atomic N overlayer on Si-terminated RhSi(011) in the MnP structure, with axes b < a < c, slab area 1.58 × 10⁻¹⁴ cm² per cell by rev-vdW-DF2 (remark: not checked against measurements; the surface itself rearranges; at best metastable in rev-vdW-DF2; lies above a mixture of thinner and denser layers in rev-vdW-DF2; the program warned about an electronic state) → mean formation energy per adsorbate (13.3 per nm², against N2(g)) 0.69 eV